When (CH3)2NNH2* → N(CH3)2* + NH2* on the Rh(111) surface with 1.9 (Cp) nm⁻² preadsorbed (1.57 nm² of surface per periodic cell) is calculated with RPBE//rev-vdW-DF2 (remark: the reactant is unbound in this method, so this means little), the E_a from the adsorbed reactant is 0.40 eV. We ran r2SCAN+rVV10//rev-vdW-DF2 on the reaction HCOOH* → HCO* + OH* on Ru(10-15) precovered with 1.2 dmbd per nm² (1.69 nm² cell, dmbd: 2,3-dimethylbutadiene) (remark: the same calculation in rev-vdW-DF2 missed its lab check on clean surfaces' barriers; an adsorbed state may be short-lived) and found that its E_a from the adsorbed reactant is 0.46 eV.